Co2PI (P-6m2), at 10 GPa
functional: GGA-PBE
calculated band gap: 0.00 eV

monoclinic GaAlO3, +3.6% shear strain between [001] and [010]
functional: PET-MAD-S 1.6 (machine-learned potential)
energy relative to the unstrained cell: 2.320 meV/atom
shear stress: 2.058 GPa